BrIRbTl (P4/mmm, tetragonal) by r2SCAN+rVV10 => electric field gradient Vzz at Rb 0.43 ×10²¹ V/m², (Vxx − Vyy)/Vzz at the Rb site 0.00, abs(CQ) for Rb 1.39 MHz, frequency of the uppermost Rb NQR line 0.697 MHz, electric field gradient Vzz at Tl -9.40 ×10²¹ V/m², (Vxx − Vyy)/Vzz at the Tl site 0.00
Ca₂PdSb₂ (C2/m, monoclinic) by r2SCAN+rVV10 => electric field gradient Vzz at Pd 2.97 ×10²¹ V/m², (Vxx − Vyy)/Vzz at the Pd site 0.77, abs(CQ) for Pd 47.5 MHz, frequency of the uppermost Pd NQR line 13.0 MHz
CaRu₂Sb₂ (I4/mmm, tetragonal) by r²SCAN => electric field gradient Vzz at Ca -1.88 ×10²¹ V/m², (Vxx − Vyy)/Vzz at the Ca site 0.00, abs(CQ) for Ca 1.86 MHz, frequency of the uppermost Ca NQR line 0.398 MHz, electric field gradient Vzz at Ru 0.25 ×10²¹ V/m², (Vxx − Vyy)/Vzz at the Ru site 0.00
AgPdSr (Cmcm, orthorhombic) by r²SCAN => electric field gradient Vzz at Sr -5.57 ×10²¹ V/m², (Vxx − Vyy)/Vzz at the Sr site 0.23, abs(CQ) for Sr 41.1 MHz, frequency of the uppermost Sr NQR line 6.81 MHz, electric field gradient Vzz at Pd 8.30 ×10²¹ V/m², (Vxx − Vyy)/Vzz at the Pd site 0.81
CaCu₂Se₄Si (I4̄2m, tetragonal) by r²SCAN => electric field gradient Vzz at Ca 3.36 ×10²¹ V/m², (Vxx − Vyy)/Vzz at the Ca site 0.00, abs(CQ) for Ca 3.32 MHz, frequency of the uppermost Ca NQR line 0.711 MHz, electric field gradient Vzz at Cu 2.22 ×10²¹ V/m², (Vxx − Vyy)/Vzz at the Cu site 0.00
K₄LaTe₈Y₃ (R3̄m, rhombohedral) by r2SCAN+rVV10 => electric field gradient Vzz at La 1.39 ×10²¹ V/m², (Vxx − Vyy)/Vzz at the La site 0.00, abs(CQ) for La 6.93 MHz, frequency of the uppermost La NQR line 1.48 MHz, electric field gradient Vzz at Y -0.54 ×10²¹ V/m², (Vxx − Vyy)/Vzz at the Y site 0.87
BaPbSn2Se4 (P2/m) by r2SCAN+rVV10 => electric field gradient Vzz at Ba -2.12 ×10²¹ V/m², (Vxx − Vyy)/Vzz at the Ba site 0.56, abs(CQ) for Ba 12.1 MHz, frequency of the uppermost Ba NQR line 6.36 MHz, electric field gradient Vzz at Pb -1.82 ×10²¹ V/m², (Vxx − Vyy)/Vzz at the Pb site 0.25
B₂RhTa (Pnma, orthorhombic) by r²SCAN => electric field gradient Vzz at Ta 15.8 ×10²¹ V/m², (Vxx − Vyy)/Vzz at the Ta site 0.31, abs(CQ) for Ta 1213 MHz, frequency of the uppermost Ta NQR line 257 MHz, electric field gradient Vzz at Rh -3.43 ×10²¹ V/m², (Vxx − Vyy)/Vzz at the Rh site 0.43
Co₉MnV₂ (P4/mmm, tetragonal) by r²SCAN => electric field gradient Vzz at V -0.22 ×10²¹ V/m², (Vxx − Vyy)/Vzz at the V site 0.00, abs(CQ) for V 0.273 MHz, frequency of the uppermost V NQR line 0.058 MHz, electric field gradient Vzz at Mn 0.71 ×10²¹ V/m², (Vxx − Vyy)/Vzz at the Mn site 0.00
V11W2 (R-3m) by r²SCAN => electric field gradient Vzz at W 1.33 ×10²¹ V/m², (Vxx − Vyy)/Vzz at the W site 0.00
As₃SY₄ (I4/mmm, tetragonal) by r²SCAN => electric field gradient Vzz at S -0.30 ×10²¹ V/m², (Vxx − Vyy)/Vzz at the S site 0.00, abs(CQ) for S 0.508 MHz, frequency of the uppermost S NQR line 0.254 MHz
CoPd₂Pt (P4mm, tetragonal) by r²SCAN => electric field gradient Vzz at Co -5.67 ×10²¹ V/m², (Vxx − Vyy)/Vzz at the Co site 0.00, abs(CQ) for Co 57.6 MHz, frequency of the uppermost Co NQR line 12.3 MHz